Within MACE-MPA-0 (machine-learned potential), ordered CaZr0.5Ti0.5O2S (space group No. 107) (remark: without LO-TO splitting) is found to have a highest-frequency Γ mode without LO–TO splitting of 683 1/cm.